DFT results

| Crystal | Symmetry | Case | Theory | Remark | Step-edge dipole p_step per unit cell along the step (positive if the work function drops) [D] |
|---|---|---|---|---|---|
| Co | P63/mmc | step along [1-210] (that of faces tilted towards (10-10)) on the (10-11) surface, unreconstructed, terrace ending in a close pair of planes, one layer high, from the vicinal (30-32) surface with terraces 12.5 Å wide, second lowest-energy edge termination in PBEsol, whose least coordinated atom is Co with 6 neighbours | LDA on rescaled PBEsol geometries | such dipoles came out smaller than the few measured ones | 0.216 |
| W | Im-3m | step along [010] on the (100) surface, unreconstructed, one layer high, from the vicinal (701) surface with terraces 11.1 Å wide | r2SCAN+rVV10 on rescaled PBEsol geometries | rough, as it depends on the slab's thickness; such dipoles came out smaller than the few measured ones | 0.031 |